First-principles data

Task: estimate the LDA result for CsCd4As3 (R-3m) (remark: doubtful: it includes the strain energy of another functional's geometry).
Answer: energy of formation -0.2 eV per atom

Q: What does GLLB-SC give for a free-standing 2D crystal of Pb3SO6?
A: The hole mass (harmonic mean over directions) is 1.394 m_e.

Task: estimate the SCAN result for strontium manganite (I4/mcm).
Answer: net moment 0.0 μB per atom

Q: What does LDA give for In2PAs (R3m) (remark: doubtful)?
A: The shear modulus (Hill average) is 29.08 GPa, the Young's modulus (Hill average) is 75.72 GPa, the elastic constant C11 is 108.3 GPa, the elastic constant C12 is 47.56 GPa, the elastic constant C13 is 36.08 GPa and the elastic constant C33 is 117.1 GPa.

Task: estimate the PBE result for Ag7MnAs4 (P-42m) (at 1 GPa).
Answer: density of states within about 0.4 eV of the Fermi level 0.334 states/eV per atom, spin polarisation near the Fermi level 23.12 % and largest spin moment on one atom 3.083 μB

Task: estimate the PBEsol result for LaCu2Si2 (I4/mmm) (+4.5% uniaxial strain along [110]).
Answer: volume 17 Å³ per atom

Experiment gives ZrO2 (baddeleyite, P21/c) a formation enthalpy of -1097.5 kJ/mol (298 K).
Q: What does r²SCAN give for rutile-type ZrO2 (P42/mnm)?
A: The energy of formation is -3.7 eV per atom.

Q: What does r²SCAN give for CaGa2 (P6/mmm)?
A: The density of states at the Fermi level is 0.387 states/eV per atom and the mean Fermi velocity is 7.704 10⁵ m/s.

Task: estimate the PBEsol result for Pb2CGe (R3m).
Answer: density of states at the Fermi level 0.251 states/eV per atom

Task: estimate the EAM (force field) result for Fe2PdNi (P4/mmm) ((001)-plane biaxial strain: -1.5%).
Answer: energy relative to the unstrained cell 2.242 meV/atom and mean in-plane stress, positive in tension -2.020 GPa

Task: estimate the GW (G0W0@PBE) result for ordered In0.5Ga0.25Al0.25Sb0.25As0.75 (Pmm2) ([010] axis strained uniaxially by -1%).
Answer: theoretical band gap 0.8 eV

Task: estimate the PBE+D3(BJ) result for ordered GaTe0.25Se0.25S0.5 (P3m1).
Answer: density 4.702 g/cm³, mean distance to the nearest neighbour 2.440 Å, lattice constant a 3.768 Å, lattice constant c 15.79 Å and mean distance from the Ga site to its 4 nearest neighbours 2.460 Å

Task: estimate the PET-MAD-S 1.6 (machine-learned potential) result for CsTlI2 (P-3m1).
Answer: energy of formation -1.4 eV per atom

Q: What does PBE give for HgMgS2 (Cm)?
A: The density is 4.816 g/cm³, the mean distance to the nearest neighbour is 2.508 Å, the lattice constant a is 15.25 Å, the lattice constant b is 4.151 Å, the lattice constant c is 9.793 Å and the β of the conventional cell is 105.4 °.

Task: estimate the SCAN result for a free-standing 2D crystal of ordered InSe0.75S0.25 (biaxial strain ε∥ = +1.6%) (remark: doubtful).
Answer: electron affinity 4.5 eV

Q: What does rev-vdW-DF2 give for ordered W0.5Mo0.5S0.5Te1.5 (P3m1) ((0001)-plane biaxial strain: -2.4%)?
A: The lattice constant a is 3.358 Å, the lattice constant c is 13.78 Å, the density is 8.572 g/cm³, the mean distance to the nearest neighbour is 2.622 Å, the shortest distance from Mo to its first shell of neighbours is 2.436 Å and the longest distance from Mo to its first shell of neighbours is 2.722 Å.

Task: estimate the WC result for TiTaCo6 (P4/mmm) ((100)-plane biaxial strain: +3%).
Answer: density of states within about 0.2 eV of the Fermi level 1.135 states/eV per atom, spin polarisation near the Fermi level -64.84 % and largest spin moment on one atom 1.085 μB

Q: What does PET-OMat-S (machine-learned potential) give for WMoO6 (Amm2) (-1.5% uniaxial strain along [010])?
A: The volume is 14 Å³ per atom.

Q: What does PBEsol give for VNb2TaO8 (Pm) (+4.5% [010]/[100] shear strain)?
A: The net moment is 0.2 μB per atom.

Q: What does PBEsol give for Mg2ZnO3 (C2/m) ((001)-plane biaxial strain: -1%) (remark: without LO-TO splitting)?
A: The top optical phonon is 591 cm⁻¹.

Q: What does MACE-MPA-0 (machine-learned potential) give for MgHfSi (P63/mmc)?
A: The bulk modulus is 109 GPa.

Q: What does PBE give for Ca2F3Cl (R3m)?
A: The volume is 17 Å³ per atom.

Task: estimate the PET-OMat-S (machine-learned potential) result for CoNi4Si10 (R-3m).
Answer: volume 13 Å³ per atom

Task: estimate the Stillinger-Weber (force field) result for ordered CdS0.5Se0.5 (P3m1) (at a pressure of 1.5 GPa).
Answer: volume 26 Å³ per atom

Task: estimate the PET-MAD-S 1.6 (machine-learned potential) result for CaMg3 (Fm-3m).
Answer: energy of formation -0.1 eV per atom

Task: estimate the PBE result for ordered Hf0.25Zr0.75S2 (P1) (ε = -2.4% along [100], all other strain components zero).
Answer: hole mass (harmonic mean over directions) 0.435 m_e, energy relative to the unstrained cell 4.471 meV/atom and uniaxial stress, positive in tension -2.662 GPa

Q: What does PBEsol give for a free-standing 2D crystal of ordered In0.5Ga0.5Se?
A: The lattice constant a is 3.861 Å, the lattice constant b is 20.13 Å, the mean distance to the nearest neighbour is 2.516 Å, the height between the outermost atoms is 5.287 Å, the shortest distance from Ga to its first shell of neighbours is 2.453 Å and the longest distance from Ga to its first shell of neighbours is 2.602 Å.

Q: What does LDA give for Nb6AlP (Pm-3)?
A: The theoretical band gap is 0.0 eV.

Task: estimate the MACE-MPA-0+D3(BJ) (machine-learned potential) result for ordered Ta0.5Nb0.5P (Imm2).
Answer: bulk modulus 261 GPa

Task: estimate the PBEsol result for ordered Cd0.8Hg0.2S (Imm2) ((001)-plane biaxial strain: +3%).
Answer: hole mass (harmonic mean over directions) 0.186 m_e, energy relative to the unstrained cell 6.176 meV/atom and mean in-plane stress, positive in tension 1.310 GPa

Q: What does PET-OMAD-S (machine-learned potential) give for PbSiGe2 (P3m1) ((0001)-plane biaxial strain: +1.6%)?
A: The volume is 27 Å³ per atom.

Task: estimate the RPBE result for hcp magnesium metal (at a pressure of 0.5 GPa).
Answer: density of states within about 0.2 eV of the Fermi level 0.434 states/eV per atom, Drude plasma energy (mean over directions) 7.605 eV, Drude plasma energy (in the basal plane) 7.424 eV, Drude plasma energy (along c) 7.954 eV, resistivity times mean free path, ρλ (mean over directions) 9.696 10⁻¹⁶ Ω m² and resistivity times mean free path, ρλ (in the basal plane) 9.977 10⁻¹⁶ Ω m²